Simulation summary

| Compound | Symmetry | Case | Method | Remark | Workfunction [eV] |
|---|---|---|---|---|---|
| Ta$_{5}$Ti (010) surface | P2$_{1}$/m | d$_{slab}$ = 9.2 Å | DFT (PBEsol) | - | 4.8 |
| Hf$_{2}$Sc$_{3}$N$_{4}$ (001) surface | C2/m | d$_{slab}$ = 20.2 Å | DFT (PBEsol) | - | 3.7 |
| CoMo$_{4}$Nb$_{5}$ (110) surface | P4/mmm | d$_{slab}$ = 4.5 Å | DFT (PBEsol) | - | 4.5 |
| Fe2PdNi2 | P4/mbm | (100) surface, 10.1 Å film | TASK | - | 3.8 |
| TiHf$_{2}$S$_{5}$Se | - | neutral sulfur vacancy (site 3 of 5) in a sheet, periodic cell with 27 atoms | DFT (PBEsol) | doubtful | 5.1 |
| Hf$_{2}$YN$_{3}$ (11$\bar{2}$0) surface | P$\bar{3}$m1 | d$_{slab}$ = 6.5 Å | DFT (PBEsol) | - | 3.1 |
| zirconium monosulfide | - | film, in (100) orientation,, ~9 Å thick, outermost S replaced by Te | TM | - | 3.9 |
| GaNiCoHf (110) surface | F$\bar{4}$3m | d$_{slab}$ = 6.3 Å | hybrid DFT (HSE06) | - | 4.2 |